Simulation summary

Compound  Symmetry  Functional  AMSET-calculated mobility at 600 K for an electron concentration of 10¹⁹ cm⁻³ [cm²/Vs]
Sn2Sb2Te5  P-3m1  AMSET without the carriers' screening of phonons (r2SCAN's bands fitted to HSE06's, with spin-orbit coupling)  47